First-principles data

compound & case & functional & remark & per-cell infrared absorption intensity for light polarized normal to the surface [km/mol] \\
\hline
(101)-oriented alpha-cristobalite SiO₂ with 4.9 Q3 Si-OH surface sites per nm² & band of the Si-O stretch of O bonded to Ru and Si (one mode per cell) at the reacting site before the step O-Ru(C5H5)(CO)2* + H2O → O-Ru(OH)(CO)2* + CpH (earlier: RuCpEt(CO)2 binds at O-H and loses Et as C2H6), 1.6 nm² supercell & r²SCAN+rVV10 & not checked against measurements & 250 \\